DFT results

Compound  Symmetry  System  observed  Theory  Remark  Result
Ta-Ir-Co compound TaIrCo2  P4/mmm, tetragonal  -  -  PBE  -  near-Fermi-level density of states (DOS, window half-width ≈ 0.2 eV) 0.766 states/eV per atom; mean Fermi velocity ⟨vF⟩ 3.197 10⁵ m/s
layered hexagonal aluminum nitride  -  at a pressure of 10 GPa  AlN (P63mc) at ambient pressure: shear modulus = 127 GPa (ceramic, hot pressed, 1% porosity), Young's modulus = 320 GPa (ceramic)  PBEsol+D3(BJ)  -  G_Hill 129.2 GPa; E_VRH 333.0 GPa; enthalpy difference with respect to wurtzite 33.40 meV/atom
manganese zirconium titanium oxide Mn2ZrTiO6  R3, rhombohedral  +1.5% biaxial strain in (0001), no Poisson relaxation  -  revPBE  -  calculated direct gap Eg,dir 1.360 eV
ilmenite-type manganese titanate  -  -  -  LDA  -  calculated direct gap Eg,dir 1.139 eV
lead zirconium titanium oxide Pb3ZrTi2O9  Pm, monoclinic  -  -  TPSS  doubtful: it includes the strain energy of another functional's geometry  enthalpy of formation -2.42 eV atom⁻¹
Mo2S3Te  P3m1, trigonal  -  -  LDA  -  atomic volume 18.6 Å³/atom
Li6PAs  P-6m2, hexagonal  -  -  PET-MAD-S 1.6 (machine-learned potential)  -  atomic volume 15.3 Å³/atom
copper antimony diselenide (CuSbSe2)  R3m, rhombohedral  -  CuSbSe2 (Pnma): formation enthalpy = -0.255 eV/atom (298 K, EMF)  PBE  -  enthalpy of formation -0.02 eV atom⁻¹